DFT results

monoclinic NaO₅PZr (space group No. 15), +2.4% (001) biaxial strain by DD-r2SCANH => calculated Eg (direct) 7.450 eV, median of the optical transition energies 13.69 eV
LaTiNO2 (space group I212121) by DFT (PBEsol) => calculated Eg (direct) 1.358 eV
rhombohedral Cl₆Na₂SnZn (space group No. 146), at the lattice parameters of Na₂CdSnCl₆ by DFT (PBEsol) => calculated Eg (direct) 2.944 eV
orthorhombic Hg₂MgSe₅Zn₂ (space group No. 20) by DFT (r2SCAN) => calculated Eg (direct) 0.681 eV